DFT results

According to harmonic transition-state theory on RPBE//rev-vdW-DF2, the reaction CH3CH(CH3)OH* → CH3CH(CH3)O* + H* on Mo(110) precovered with 2.9 (CH3)3CN per nm² (1.75 nm² cell) (remark: any barrier to entering the layer is left out; may be too fast, as any rise to the separated fragments isn't counted) has a log10(reaction probability per collision from the gas) at 300 °C, site blocking by the layer ignored of -16.7.
According to harmonic transition-state theory on r²SCAN+rVV10//rev-vdW-DF2, Ru(acac)3(ads) → Ru(acac)2(ads) + acac(ads) on CH3-precovered Ru(10-15) (4.1 CH3/nm²) (1.69 nm² cell, acac: acetylacetonate) (remark: the same calculation in rev-vdW-DF2 missed its lab check on clean surfaces' barriers; any barrier to entering the layer is left out; may be too fast, as any rise to the separated fragments isn't counted) has a log10(reaction probability per collision from the gas) at 300 °C, site blocking by the layer ignored of 0.0.